Al2NP (Pmn21) by DFT (LDA) (remark: doubtful: the gap is so narrow that the bands may be inverted) → electron effective mass 0.38 m_e
GaTlSeTe (No. 156), nanosheet, 1L by DFT (LDA) → electron effective mass 0.13 m_e
ZnHgCd3Te5 (No. 8) by DFT (PBEsol) → electron effective mass 0.04 m_e
Bi2SeS2 (Pm), sheet, 2 layers by PBE+D3(BJ) → electron effective mass 0.14 m_e
caesium monofluorophosphate (Cs2PO3F) (No. 62) by LAK → electron effective mass 0.45 m_e
PbCs2GeI6 (No. 83) by revPBE+D3(BJ) → electron effective mass 0.17 m_e
Ca12N4AsP3 (No. 6) by mBJ → electron effective mass 0.58 m_e
HfGeSi4N8 (No. 160) by r2SCAN+rVV10 → electron effective mass 0.34 m_e
In2TeSe (No. 8), nanosheet, 2-layer-thick film by rev-vdW-DF2 → electron effective mass 0.14 m_e
α-platinic oxide (No. 164) by DFT (PBEsol) → electron effective mass 0.87 m_e
HfSiC2 (No. 156) by DFT (PBEsol) → electron effective mass 0.84 m_e
CdZnHg2Te4 (No. 121) by DFT (r2SCAN) → electron effective mass 0.03 m_e